Computed values

[r2SCAN + T-matrix and Boltzmann transport] zinc-blende SiC, Si-site Sr, q = +2, 2S = 2, no scattering by free electrons or holes (remark: this method missed its lab check on dopants that give free carriers; the defect's scattering is probably a little low; leaves out scattering by the defect's spin or reorientation; may not be converged in the phonon mesh): threshold defect concentration (lowering the lattice thermal conductivity at 300 K by 10%) = 2.5e+18 cm⁻³, threshold defect concentration (lowering the lattice thermal conductivity at 300 K by 50%) = 4.4e+19 cm⁻³
[r2SCAN] α-quartz SiO2, native O interstitial, q = 0 (remark: such values missed their lab check; the frozen core may make Si's shifts 10 to 20% too large): initial-state Si 2p binding-energy shift from the perfect crystal (one atom 1.7 Å from the defect's centre) = -0.06 eV, initial-state Si 2p binding-energy shift from the perfect crystal (one atom 2.5 Å from the defect's centre) = 0.02 eV, initial-state Si 2p binding-energy shift from the perfect crystal (one atom 3.4 Å from the defect's centre) = -0.07 eV, initial-state Si 2p binding-energy shift from the perfect crystal (one atom 3.6 Å from the defect's centre) = 0.02 eV, initial-state Si 2p binding-energy shift from the perfect crystal (one atom 4.3 Å from the defect's centre) = 0.10 eV